PBEsol gives orthorhombic Cd5ZnS4Se2 (Pmm2) a bulk elastic modulus of 60 GPa.
MACE-MPA-0 (machine-learned potential) predicts that monoclinic CsNaIn2Br4 (P2/m) has a bulk elastic modulus of 14 GPa.
HSE06 predicts that L12 Ni3Pd (Pm-3m) has a bulk elastic modulus of 131 GPa.
PET-MAD-S 1.6+D3(BJ) (machine-learned potential) gives InGa2Sb3 (I-4m2) a bulk elastic modulus of 48 GPa.